DFT results

r2SCAN+rVV10 run on bare amorphous Al2O3, etch step (*Br)(*O)(*OH)2AlBr2 → the surface without it + AlBr3(g) (AlBr3 leaving; once the site has reacted with 3 HBr), at the Al that starts bonded to O at 1.86, O at 1.92, O at 1.96, Br at 2.42, Br at 2.60 and Br at 2.65 Å, whose 1.92 Å bond breaks, whose 1.86 Å bond breaks, whose 1.96 Å bond breaks, 1.11 nm² cell (remark: one patch of a glass that a learned potential made; the saddle covers only part of the step; the saddle may be that of another motion; so low a frequency is only rough) finished: lower bound on the wavenumber of the unstable (imaginary) mode at the TS = 30 cm^-1